Simulation summary

r2SCAN gives CrHfN (P4/nmm, #129) a states at the Fermi level of 0.45 per eV per atom.
r2SCAN predicts that Au$_{5}$Pd$_{5}$Y$_{2}$ (C2/m, #12) has a unscreened plasma energy of free electrons of 4.06 eV, a least unscreened plasma energy over polarisations of 2.93 eV, a plasmonic quality −ε1/ε2 at 633 nm of 0.01, a sunlight absorbed by an opaque piece of 43 %, a daylight through a 10 nm film of 26 % and a width of hyperbolic range of 0.00 eV.